Simulation summary

Calculations on zinc-blende AlP with DFT (PBEsol) yield a volume of 20.5 Å³/atom.